Compound & Space group & Case & Method & Result \\
\hline
InCaN(110) surface & P4/nmm, no. 129 & 10.2 Å film & MS0 & vacuum work function 3.51 eV \\
BaSrBiF2 & I4mm & - & BEEF-vdW & density of states N(E) averaged over approximately EF ± 0.4 eV 0.181 states/eV per atom \\